Calculated properties

Task: estimate the r2SCAN+rVV10 result for sulvanite-type Cu3VSe4.
Answer: density 5.47 g/cc, signed distance to the hull of all other phases (positive above) -103 meV per atom and cohesive energy per atom 4.07 eV/atom